First-principles data

monoclinic SnGeS2Se2 (space group #6), uniaxially strained by +0.8% along [001]
functional: DFT (LDA)
lowest optical phonon frequency at Γ (imaginary shown as negative): 75.92 1/cm

4H-Ag (space group P63/mmc), started as P63/mmc
functional: SCC-DFTB (tight binding)
density of states N(E) averaged over approximately E_F ± 0.2 eV: 0.346 states/eV per atom
average band velocity magnitude at E_F: 11.29 10⁵ m/s

hexagonal ScBiO3 (space group #194)
functional: GW (G0W0 from PBE)
calculated band gap: 3.0 eV

orthorhombic ZrVSiGe (space group #25), -1.2% (001) biaxial strain
functional: rSCAN
density of states N(E) averaged over approximately E_F ± 0.2 eV: 0.803 states/eV per atom

NiPdSi2 (space group P21)
functional: DFT-PBEsol
average volume per atom: 13 Å³/atom

tetragonal GeSi3 (space group #115), -4.5% (001) biaxial strain, out-of-plane dimension fixed
functional: GFN1-xTB (tight binding)
calculated band gap: 0.0 eV

tetragonal LiZnPS4 (space group #82), external pressure of 1 GPa
functional: PET-OMat-S (machine-learned potential)
lowest optical phonon frequency at Γ (imaginary shown as negative): 85.87 1/cm

Nb4Zn3Al6Si3 (space group Pmm2), on the lattice of Nb4Zn3Ga6Si3
functional: DFT-PBEsol
density of states N(E) averaged over approximately E_F ± 0.4 eV: 0.275 states/eV per atom

cubic VRuSi (space group #216)
functional: MACE-MPA-0 (machine-learned potential)
average volume per atom: 16 Å³/atom

GeSi2O6 (space group C2), +3% uniaxial strain along [100]
functional: DFT-PBE
lattice parameter a: 9.070 Å
unit-cell edge length b: 4.978 Å
c: 5.533 Å
density ρ: 2.988 g/cm3
average nearest-neighbor distance: 1.645 Å
minimum distance from Ge to its nearest neighbors: 1.757 Å

trigonal Y2InN3 (space group #164)
functional: HSEsol
calculated smallest valence-to-conduction band gap at the same k-point: 2.993 eV

Al3Ga3As4P2 (space group Cm)
functional: PET-OMAD-S+D3(BJ) (machine-learned potential)
Debye characteristic temperature from elastic data: 359.6 K

LiSiNO (space group Pca21), -3.6% uniaxial strain along [010], other dimensions held
functional: vdW-DF-C09
electron effective mass m*: 0.48 m_e

CsCl-type AgCl
functional: GFN1-xTB (tight binding)
E − E_rocksalt: 48.65 meV atom⁻¹

tetragonal HfZrO4 (space group #115), external pressure of 3 GPa
functional: PET-OMat-S (machine-learned potential)
remark: without LO-TO splitting
ω_max(Γ): 650 1/cm

cubic ZrO2, external pressure of 7.5 GPa
functional: mBJ
directional harmonic mean hole mass ⟨1/m_h*⟩⁻¹: 0.742 m_e